According to r2SCAN, CaCo2Si2 in I4/mmm has a shear modulus of 90 GPa and a Young's modulus of 217 GPa.

According to r2SCAN, Co2Si3 in P-4c2 has a mean ε2 of the transitions between bands from 800 to 2500 nm of 21.8, a mean absorption of a small sphere in water from 700 to 1350 nm of 6.5 μm² per μm³ and a mean absorption of a small sphere in water from 400 to 700 nm of 12.3 μm² per μm³.

According to r²SCAN+rVV10, Lu6WO12 in R-3 has a density of 9.77 g/cm³, an energy above competing phases of -11 meV/atom and a cohesive energy of 7.30 eV/atom.

At the r2SCAN level, the (010) facet of Tc3Fe13 in Amm2 shows a surface energy of 2.6 J/m2.

According to r²SCAN+D4, GeTeS in P21/c has a lattice thermal conductivity along a at 300 K by the Boltzmann equation in r2SCAN of 0.61 W/(m K), a lattice thermal conductivity along b at 300 K by the Boltzmann equation in r2SCAN of 0.99 W/(m K), a lattice thermal conductivity along c at 300 K by the Boltzmann equation in r2SCAN of 1.60 W/(m K), a share of the heat-carrying phonons' scattering that is by four-phonon collisions at 300 K by the Boltzmann equation in r2SCAN of 18.5 %, a free path beyond which half of the heat is carried at 300 K by the Boltzmann equation in r2SCAN of 14.6 nm and a mean lattice thermal conductivity with one isotope of each element at 300 K by the Boltzmann equation in r2SCAN of 1.07 W/(m K).

According to r2SCAN, TiSnO4 in P-421m (temperature: 300) has a lattice thermal conductivity in its best direction at 300 K by the Boltzmann equation in r2SCAN of 7.95 W/(m K), a mean lattice thermal conductivity with one isotope of each element at 300 K by the Boltzmann equation in r2SCAN of 7.79 W/(m K), a share of the heat-carrying phonons' scattering that is by four-phonon collisions at 300 K by the Boltzmann equation in r2SCAN of 12.2 %, a free path beyond which half of the heat is carried at 300 K by the Boltzmann equation in r2SCAN of 19.1 nm, a lattice thermal conductivity along a at 300 K by the Boltzmann equation in r2SCAN of 7.95 W/(m K) and a lattice thermal conductivity along b at 300 K by the Boltzmann equation in r2SCAN of 7.95 W/(m K).

At the r²SCAN+rVV10 level, La3BiO in Pm-3m shows a volume of 26 Å³/atom.

According to HSE06, Ag2InGaS4 in I-42m (temperature: 50) has a lattice thermal conductivity in its best direction at 50 K by the Boltzmann equation in HSE06 of 17.98 W/(m K), a mean lattice thermal conductivity with one isotope of each element at 50 K by the Boltzmann equation in HSE06 of 18.50 W/(m K), a share of the heat-carrying phonons' scattering that is by four-phonon collisions at 50 K by the Boltzmann equation in HSE06 of 7.3 %, a free path beyond which half of the heat is carried at 50 K by the Boltzmann equation in HSE06 of 509.4 nm, a lattice thermal conductivity along a at 50 K by the Boltzmann equation in HSE06 of 17.98 W/(m K) and a lattice thermal conductivity along b at 50 K by the Boltzmann equation in HSE06 of 17.98 W/(m K).

At the r2SCAN level, NbTeSe in R3m shows a density of 6.38 g/cm³, an energy above competing phases of 11 meV/atom, a cohesive energy of 4.51 eV/atom and a states at Fermi level of 0.38 per eV per atom.

At the r2SCAN level, FeSi2 in Cmce shows a lattice thermal conductivity along a at 300 K by the Boltzmann equation in r2SCAN of 26.55 W/(m K), a lattice thermal conductivity along b at 300 K by the Boltzmann equation in r2SCAN of 26.92 W/(m K), a lattice thermal conductivity along c at 300 K by the Boltzmann equation in r2SCAN of 27.21 W/(m K), a free path beyond which half of the heat is carried at 300 K by the Boltzmann equation in r2SCAN of 53.9 nm, a mean lattice thermal conductivity with one isotope of each element at 300 K by the Boltzmann equation in r2SCAN of 27.81 W/(m K) and a share of the heat-carrying phonons' scattering that is by four-phonon collisions at 300 K by the Boltzmann equation in r2SCAN of 3.0 %. Measurements on it find a thermal conductivity of 12.2 W/(m K) (polycrystal, 293 K) and a thermal conductivity of 4 W/(m K) (β, 300 K, lattice part).

According to r2SCAN, SrSmAl3O7 in Cmm2 has a bulk modulus of 120 GPa.

According to Eliashberg theory (on r²SCAN's linear response, with PBEsol's spin-orbit correction), TiW3 in Immm has a product of λ and the phonons' mean square energy of 208 meV² and a logarithmic mean energy of the phonons that couple in r2SCAN, with any correction for spin-orbit coupling of 19.4 meV.

At the r²SCAN+D4 level, 2H-WSe2 in P63/mmc shows a shear modulus of 36 GPa and a Young's modulus of 86 GPa. In experiments on WSe2 (P63/mmc), the Young's modulus is 258.6 GPa (monolayer).

According to r2SCAN, YbFe6Ge6 in P6/mmm has a shear modulus of 83 GPa and a Young's modulus of 205 GPa.

At the r2SCAN level, ordered Cd0.8Zn0.2Te in I-4 shows an electronic permittivity by r2SCAN of 7.58.

According to Boltzmann equation in r²SCAN, orthorhombic CaGeO3 perovskite has a share of the lattice thermal conductivity that is tunnelling between modes at 300 K by the Boltzmann equation in r2SCAN of 9.30 %, a ratio of the best direction's lattice thermal conductivity to the worst's at 300 K by the Boltzmann equation in r2SCAN of 1.11, a lattice thermal conductivity in its worst direction at 300 K by the Boltzmann equation in r2SCAN of 8.36 W/(m K), a mean width of the phonons, as a share of their frequency, at 300 K by the Boltzmann equation in r2SCAN of 2.05 % and a mean lattice thermal conductivity in r2SCAN at 300 K of 8.81 W/(m K).

At the r2SCAN level, FeB2 in Pnma shows a static dielectric constant of 51.

At the r²SCAN+rVV10 level, Mg2HfN2 in P-3m1 shows a net magnetic moment of 0.0 μB/atom.

At the r2SCAN level, Ba2MgSn6 in P-3m1 shows a net magnetic moment of 0.0 μB/atom.

According to Kwant, on bands from HSE06 with spin-orbit coupling, Rb2PbO2 in P-1 (remark: or more) has a tunnelling resistance at zero bias of 5 log₁₀ of Ω cm².

According to HSE06, Ba8In8O19 in Cm has a formation energy of -2.1 eV/atom.

According to strained cells' levels (r²SCAN, without spin-orbit coupling), AgGa3As2Se2 in P-4m2 has an electrons' deformation potential of 6.5 eV.

At the r²SCAN+DMFT at 600 K with J = 1.1 eV and a fixed double counting, paramagnetic, with an assumed rate for phonons level, β-MnB (j: 1.1, double counting: fixed, bands: r2scan, kelvin: 600) shows a paramagnet's resistivity at 600 K by DMFT of 160 μΩ cm and a paramagnet's Seebeck coefficient at 600 K by DMFT of 1 μV/K.

According to AMSET without the carriers' screening of phonons (r²SCAN's bands fitted to HSE06's, with spin-orbit coupling), Y2Se3 in Fddd has a mobility of holes at 900 K by AMSET of 5 cm²/(V s), a peak power factor with holes at 900 K by AMSET of 4.6 μW/(cm K²), a Seebeck coefficient with 10¹⁹ holes per cm³ at 900 K by AMSET of 430 μV/K, a peak figure of merit with holes at 900 K for an assumed lattice of 0.35, a mobility of holes at 900 K by AMSET along the second-best axis of 5 cm²/(V s) and a rate at which polar phonons scatter holes in the pure crystal at 900 K of 405.0 per ps.

According to Boltzmann equation in r²SCAN, MgZr2O5 in Cmcm has a share of the lattice thermal conductivity that is tunnelling between modes at 300 K by the Boltzmann equation in r2SCAN of 4.73 %, a ratio of the best direction's lattice thermal conductivity to the worst's at 300 K by the Boltzmann equation in r2SCAN of 1.29, a lattice thermal conductivity in its worst direction at 300 K by the Boltzmann equation in r2SCAN of 8.06 W/(m K), a mean width of the phonons, as a share of their frequency, in r2SCAN at 300 K of 2.6 % and a mean lattice thermal conductivity at 300 K by the Boltzmann equation in r2SCAN of 9.50 W/(m K).

At the r2SCAN level, Ta2Ir6B in Fm-3m shows a density of 19.95 g/cm³, an energy above competing phases of 113 meV/atom, a cohesive energy of 7.78 eV/atom and a states at Fermi level of 0.44 per eV per atom.

At the HSE06 level, RbZn(SO4)Cl in P21/c shows a computed least direct gap of 6.59 eV.

According to r²SCAN+rVV10, Ga4GeS4 in Pa-3 (temperature: 500) has a lattice thermal conductivity along c at 500 K by the Boltzmann equation in r2SCAN of 5.01 W/(m K).

At the HSE06 level, Mn2AlCr3Se8 in R-3m shows a computed least direct gap of 1.91 eV.

According to r2SCAN, pyrochlore Y2Ge2O7 in Fd-3m has a lattice thermal conductivity in its best direction at 300 K by the Boltzmann equation in r2SCAN of 7.61 W/(m K) and a rise in the lattice thermal conductivity in r2SCAN at 300 K with one isotope of each element of 0.39 %.

At the r2SCAN level, Fe6CoSi in P4/mmm shows a width of the hyperbolic range of photon energy of 0.00 eV, a chroma C* of 3, a lightness L* of 80, a redness a* of -2, a yellowness b* of 3 and a least plasma energy over polarisations of 4.97 eV.

At the r²SCAN+rVV10 level, CaCdF4 in I41/amd shows a density-of-states mass of the electrons of 0.53 mₑ, a density-of-states mass of the holes of 8.51 mₑ, an electrons' least distance to the next band, among the states near their edge of 3.21 eV, an electron mass in the lightest direction of 0.53 mₑ, an electron mass in the heaviest direction of 0.54 mₑ and a distance from the electrons' edge to the other spin's of 0.00 eV.